[r²SCAN, harmonic] stannite HgCu₂GeS₄ (space group #121): r²SCAN average force constant of copper = 59 N/m